C2H4 adsorbed on Si-terminated PtSi(011) (axes b < a < c) by rev-vdW-DF2 => vibrational zero-point energy change accompanying adsorption 0.07 eV, net charge of the adsorbed species by Bader analysis -1.12 e, ΔΦ_ads at an area of 1.58 nm² per adsorbate -0.33 eV, highest harmonic wavenumber of the adsorbate 3000 cm-1
silicon-terminated (10-11) surface of C40 TaSi2, flat and clean, cut with its top layer 0.50 Å above the next (Si/Ta) layer, primitive surface cell by DFT (r2SCAN) => top interlayer relaxation Δd_12 (negative = contraction) 11.6 %
amorphous SiO2 with 4.1 OH per nm², reaction MoF6 → MoF5* + F* at a full inhibitor layer of acetic acid (bound by AcOH + OH* → C2H3O2* + H2O; 3.4 per nm²), less one molecule per cell,, 1.45 nm² cell by r2SCAN+rVV10 (remark: not checked against measurements; one patch of a glass that a learned potential made; the slab has a lower form) => E(adsorbed products) − E(separated reactants) -0.06 eV
bare monoclinic HfO2(001), surface Hf atom (bonded to 4 O, and to C of the adsorbate; 0.8 Å below the adsorbate-free surface's top heavy atom) beside reacted AlMe3 (split into C2H6Al (on Hf and O) and CH3 (on Hf)), coverage 0.95 per nm² by r2SCAN on r2SCAN+rVV10 geometries (remark: the surface is metastable, as it has a lower form; other products may be lower) => Bader atomic charge q(Hf) in the electronic ground state 2.50 e, QTAIM charge of Hf in the presence of the core hole, including the hole's charge 2.59 e
an extra Y atom in amorphous Si3N4, charge +1, mean over cells by DFT (r2SCAN) (remark: a learned potential made the glass) => Bader charge on the yttrium (Y) atom at the migration transition state 2.02 e, total magnetic moment at the transition state of migration 0 Bohr magnetons, distance from Y to its nearest atom at the transition state of migration 2.10 Å, E_strain of the glass (transition state of migration) 9.27 eV
wz-Al0.75Sc0.25N:Ca,Zr with 4.17% Ca and 4.17% Zr as percentages of all cation sites, relaxed lattice parameters and positions (zero stress), one Al32Sc12Zr2Ca2N48 SQS, no configurational averaging by r2SCAN+rVV10 => average Born effective charge of Ca perpendicular to the c axis 2.12 e, mean Born effective charge of calcium parallel to the c axis 2.12 e, average Born effective charge of N perpendicular to the c axis -2.76 e, mean Born effective charge of nitrogen parallel to the c axis -2.92 e
the gas-phase dissociation YCl3(CO)⁺ → YCl2(CO)⁺ + Cl by ωB97M-V//ωB97X-D3(BJ) (remark: not checked against measurements) => 0 K dissociation energy 1.23 eV
O at the Σ13 (320)[001] symmetric tilt grain boundary in fcc Cu, interstitial, 1.45 solute atoms per nm² by LAK + Landauer transport (remark: the same calculation in r2SCAN missed its lab check on pure metals' clean boundaries; may not be converged) => excess specific resistance relative to the clean boundary 0.166 fΩ m², specific resistance (resistance × area) 0.286 fΩ m², mean electron reflectance 24.9 %, areal Landauer conductance 0.8720 ×10¹⁵ S/m²